DFT results

rev-vdW-DF2 predicts that the elementary step CH$_3$CH* + * → CH$_3$* + CH* on Ni(111) (remark: not checked against measurements) has a ΔE$_{rxn}$ (species adsorbed separately) of -0.06 eV. PBEsol ΔSCF on r²SCAN geometries gives Ge on Si's site next to N on Si's site in diamond cubic Si (Fd-3m) (charge -1, atom: Ge with 3 Si at 2.38 to 2.39 Å and 1 N at 3.02 Å, part of the defect) (remark: such values missed their lab check; one k-point can split like atoms by about 0.3 eV) a Ge 2p core-level shift with respect to Ge_Si in the 0 charge state of -1.09 eV. DFT (PBEsol) predicts that a fully strained (unrelaxed in-plane) epitaxial Os layer on Au(100) (remark: the same calculation in r2SCAN+rVV10 missed its lab check on wetting) has an energy change per atom on transferring metal from its unstrained bulk to monolayer 1 (negative when it wets) of 2.94 eV, a layer-resolved formation energy per atom, ML 2, relative to unstrained bulk metal of -0.78 eV, a layer-resolved formation energy per atom, ML 3, relative to unstrained bulk metal of 1.04 eV, a Δγ = (E$_{ML}$/sub − E$_{sub}$ − N E$_{bulk}$)/A of 5.66 J/m², an E$_b$ per atom at 1 ML vs. free atoms (positive = bound) of 6.52 eV and an energy per atom for the first ML to go subsurface, under the outermost substrate layer of -1.06 eV. rev-vdW-DF2 gives RuCp2 on bare Rh(111) (intact molecule, surface coverage 1.01 nm^-2) (remark: the same calculation in r2SCAN+rVV10 missed its lab check; partly dissociated, with a bond stretched by over 18%; at best metastable, as a reacted form is lower in r2SCAN+rVV10) an electronic adsorption energy ΔE$_{ads}$, exothermic negative of -1.72 eV. r²SCAN with half a core hole predicts that an O atom (neighbours Ga at 1.80 Å (which has 4 O), Zn at 1.91 Å (4 O), Zn at 1.95 Å (4 O)) in a-InGaZnO (In:Ga:Zn = 1:1:2) (pristine, quenched model 2, 1 eV broadening, energies calibrated against the measured ZnO peak) (remark: such values missed their lab check; a learned potential made the glass) has a photon energy at which the O K-edge absorption cross section first reaches 0.25 Mb of 532.27 eV, a center of gravity of the O K-edge absorption from 528 to 548 eV of 538.98 eV, a position of the 1st of 2 absorption peaks at the O K edge of 537.6 eV and an O K-edge NEXAFS peak energy (2nd peak out of 2) of 539.7 eV. HSE06 hybrid DFT gives Ge substituting for Mo in free-standing monolayer 2H-MoS$_2$ (remark: not checked against measurements) a formation energy when neutral (from diamond-structure Ge and bcc Mo) of 5.69 eV. transition-state theory on optB88-vdW//r²SCAN+rVV10 predicts that the reaction BuPO3H2 → O2P(OH)Bu* + H* (by O-H scission, opening one of the surface's Si-O bonds; BuPO3H2 = butylphosphonic acid) on SiOCH model surface of methylated a-SiO$_2$ (2.8 Si-CH$_3$/nm², 1.4 OH/nm²) (1.45 nm² periodic slab, gas held at 10 Pa) (remark: r2SCAN+rVV10 missed its lab check on sticking probabilities; a lower path may exist; one patch of a glass that a learned potential made; the slab may have a lower form; with estimated vibrations) has a log10 of the first-order rate constant for reaction of the adsorbed species, in s⁻¹, at 250 °C of -3.5. B2GP-PLYP-D3(BJ)//ωB97X-D3(BJ) predicts that the gas-phase dissociation ZrCp(NH2)2 → Zr(NH2)2 + Cp (remark: not checked against measurements; a ground state's spin is unsure) has a bond dissociation energy (BDE) at 0 K of 4.79 eV. PBE0-D3(BJ) predicts that the gas-phase reaction ZnCpMe → ZnCp + Me has a Zn-C internuclear distance to the outgoing ligand in the undissociated reactant of 1.927 Å, a total Mayer-Wiberg bond order to the leaving ligand of 0.75, a reciprocal of the compliance constant of the bond that breaks of 231 N/m, a Bader charge of the leaving ligand in the reactant of -0.35 e and a D$_e$ to unrelaxed fragments of 340 kJ mol⁻¹. HSE06 on r²SCAN+rVV10 geometries predicts that monoclinic P21/c HfO$_2$ doped with 18.8% Ge on the cation sites (zero external stress, random alloy modelled by one Hf$_{26}$Ge$_6$O$_{64}$ SQS) (remark: not checked against measurements; the monoclinic phase is strongly distorted) has a computed VBM–CBM gap (counting any defect levels) of 5.31 eV. B2GP-PLYP-D3(BJ)//ωB97X-D3(BJ) predicts that dissociative electron ionisation of an isolated CH$_2$FCN molecule giving neutral CH$_2$FC, N⁺ and 2 outgoing electrons (parent molecule: fluoroacetonitrile) (remark: this method's mean absolute error is over its lab check's limit) has a thermodynamic threshold (T = 0 K) of 23.46 eV. r²SCAN with semicore states predicts that an O atom (bonded to 1 In and 2 Ga at 1.84 to 2.34 Å) in a-InGaZnO (In:Ga:Zn = 2:2:1) (pristine, quenched model 1) (remark: such values missed their lab check; a learned potential made the glass) has a C_Q(¹⁷O) of 4.53 MHz.